crystal & space group & case & functional & remark & result \\
\hline
hexagonal La2O3 & - & Sr_La-Al_La pair, charge -1 & r²SCAN & - & 3-atom average of the O net atomic charge (Bader) at 4.3 Å from the defect center -1.42 e; QTAIM charge of a single O atom 4.8 Å away from the defect centre -1.37 e; QTAIM charge of a single O atom 5.3 Å away from the defect centre -1.41 e; QTAIM charge of a single La atom 5.8 Å away from the defect centre 2.08 e \\
Ge(100)-(2×1), with one OH and one H on each dimer, and every OH on the same side of the row & - & O atom (in C5H2F6O2; bonded to H and C; accepting an H bond from O, donating an H bond to O) of reacted hexafluoroacetylacetone (enol) (turned into C5H3F6O3 (with OH from the slab, on Ge)), coverage 0.78 per nm² & r2SCAN on r2SCAN+rVV10 geometries & other products may be lower & ground-state Bader charge of O -1.21 e; Bader charge on O in the core-hole state, including the charge of the hole -0.78 e; number of electrons gained by the adsorbate on core-hole formation from Bader analysis, which overestimates the charge transfer 0.18 \\
hydroxylated β-Ga2O3(010), with 5.8 terminal OH and 5.8 bridging OH per nm² & - & surface O atom (bonded to 2 Ga, and to Si of the adsorbate; 0.6 Å below the adsorbate-free surface's top heavy atom) beside the adsorbed product of the step O-H* + Si2Cl6 → O-Si(SiCl3)Cl2* + HCl (SiCl3 = trichlorosilyl), coverage 0.73 per nm² & r2SCAN on r2SCAN+rVV10 geometries & the product may have lower forms & ground-state Bader charge of O -1.45 e; Bader charge on O in the core-hole state, including the charge of the hole -0.87 e \\
α-cristobalite SiO2(101) with 4.9 Q³ silanols/nm² & - & O atom (in C5H5MgO3; bonded to C and O; accepting an H bond from O; one of 2 alike) of the adsorbed product of the step O-Mg(C5H5)* + O3 → O-Mg(C5H5O3)* (earlier: MgCp2 binds at O-H and loses Cp as CpH), coverage 0.61 per nm² & r2SCAN on r2SCAN+rVV10 geometries & the product may have lower forms; less sure, as electrons probably drifted into a level that the hole pulls down & Bader charge on O in the core-hole state, including the charge of the hole -0.36 e; number of electrons gained by the adsorbate on core-hole formation from Bader analysis, which overestimates the charge transfer 0.09 \\
fluorinated monoclinic HfO2(-111), with 18.3 F per nm² & - & surface O atom (bonded to 3 Hf; 3.3 Å below the adsorbate-free surface's top heavy atom; one of 2 alike) beside intact adsorbed Zr(NMe2)4, coverage 0.76 per nm² & r2SCAN on r2SCAN+rVV10 geometries & the surface is metastable, as it has a lower form; a bond of the surface opens & ground-state Bader charge of O -1.29 e; Bader charge on O in the core-hole state, including the charge of the hole -0.78 e \\
(0001)-oriented α-Al2O3 with its surface hydroxylated to 15.3 bridging OH per nm² & - & surface O atom (bonded to 2 Al, and to Si of the adsorbate; level with the adsorbate-free surface's top heavy atom; one of 2 alike) beside the adsorbed product of the step O-H* + O-SiCl3* → (O)2SiCl2* + HCl (earlier: SiCl4 binds at O-H and loses Cl as HCl), coverage 0.73 per nm² & r2SCAN on r2SCAN+rVV10 geometries & the product may have lower forms & ground-state Bader charge of O -1.63 e; Bader charge on O in the core-hole state, including the charge of the hole -0.93 e; peak-to-peak variation of the initial-state oxygen 1s shift among like atoms 0.23 eV \\
HfZrO4 & Pc & Ga on Hf's site next to La on Hf's site, polar orthorhombic phase, Hf and Zr in alternate (001) planes, charge -2 & r²SCAN & - & 2-atom average of the O net atomic charge (Bader) at 4.1 Å from the defect center -1.35 e; QTAIM charge of a single Zr atom 4.8 Å away from the defect centre 2.67 e \\
a-Ta2O5 (4.7 OH/nm²) & - & surface O atom (bonded to H and Ta, and to Hf of the adsorbate; donating an H bond to O; 1.1 Å below the adsorbate-free surface's top heavy atom) beside the adsorbed product of the step O-Hf(NEtMe)3* + H2O → O-Hf(NEtMe)2(OH)* + HNEtMe (earlier: Hf(NEtMe)4 binds at O-H and loses NEtMe as HNEtMe), coverage 0.79 per nm² & r2SCAN on r2SCAN+rVV10 geometries & one small patch, and a learned potential made the glass; the surface is metastable, as it has a lower form; the product may have lower forms & ground-state Bader charge of O -1.32 e; Bader charge on O in the core-hole state, including the charge of the hole -0.99 e \\
pristine (010) facet of Pnma NiSi (smallest lattice constant b) & - & O atom (bonded to C, and to Si of the surface) of intact adsorbed dicobalt hexacarbonyl tert-butylacetylene, coverage 0.44 per nm² & r2SCAN on r2SCAN+rVV10 geometries & the thin slab distorts; the surface is metastable, as it has a lower form; partly dissociated, with a bond stretched by over 18%; a bond of the surface opens & ground-state Bader charge of O -1.39 e; Bader charge on O in the core-hole state, including the charge of the hole -0.87 e; number of electrons gained by the adsorbate on core-hole formation from Bader analysis, which overestimates the charge transfer 0.70 \\
TaN(001)–amorphous SiO2–TaN(001) junction with O added at an areal density of 4.0 nm⁻² & - & added O atom (bonded to 4 Ta at 2.04 to 2.10 Å; 3.3 Å into the electrode from the electrode's outer plane) at interstitial O (3.3 Å into the electrode from the electrode's outer plane) in a stack & r²SCAN & one small model of the interface; includes a wider rearrangement of the stack & ground-state Bader charge of O -1.29 e \\
Nb2N & P-31m & O trapped at a vacancy of Nb, O next to 5 Nb and 2 N & r²SCAN & - & O Bader charge -1.31 e; oxygen atomic volume V from Bader partitioning 10.0 Å³ \\
tetragonal SrTiO3 & I4/mcm & Na on Sr's site next to interstitial H, charge 0, atom: O with 1 H at 0.97 Å, 2 Ti at 2.11 Å and 3 Sr at 2.75 to 3.08 Å, 1.0 Å from the defect & r²SCAN & - & ground-state Bader charge of O -1.33 e; defect-induced change in the Bader charge on oxygen -0.02 e \\
clean Ru(0001) surface & - & O atom (bonded to C; one of 3 alike) of intact adsorbed Cr(CO)6, coverage 0.99 per nm² & r2SCAN on r2SCAN+rVV10 geometries & at best metastable, as a reacted form is lower; a charge-transfer final state, so the main line may lie higher & Bader charge on O in the core-hole state, including the charge of the hole -0.71 e; number of electrons gained by the adsorbate on core-hole formation from Bader analysis, which overestimates the charge transfer 0.86 \\
monoclinic ZrO2 & P2_1/c, #14 & Sc_Zr-F_O pair, charge 0, on the O site with 3 Zr at 2.05 to 2.16 Å & r²SCAN & - & 2-atom average of the O net atomic charge (Bader) at 3.2 Å from the defect center -1.33 e; QTAIM charge of a single O atom 3.3 Å away from the defect centre -1.36 e; QTAIM charge of a single O atom 3.5 Å away from the defect centre -1.36 e; 2-atom average of the O net atomic charge (Bader) at 3.6 Å from the defect center -1.31 e; QTAIM charge of a single O atom 3.7 Å away from the defect centre -1.36 e; QTAIM charge of a single O atom 4.8 Å away from the defect centre -1.35 e \\
rutile GeO2 & - & Ga_Ge-As_Ge pair, charge 0, atom: O with 1 As at 1.80 Å, 1 Ge at 1.92 Å and 1 Ga at 1.97 Å, 1.8 Å from the defect & r²SCAN & - & ground-state Bader charge of O -1.24 e; defect-induced change in the Bader charge on oxygen 0.05 e \\
Mo(110) surface with a 1/2 ML (2×1) oxygen overlayer in threefold sites & - & surface O atom (bonded to 3 Mo, and to W of the adsorbate; 0.2 Å above the adsorbate-free surface's top heavy atom) beside intact adsorbed WCl5, coverage 0.89 per nm² & r2SCAN on r2SCAN+rVV10 geometries & partly dissociated, with a bond stretched by over 18%; at best metastable, as a reacted form is lower & ground-state Bader charge of O -1.19 e \\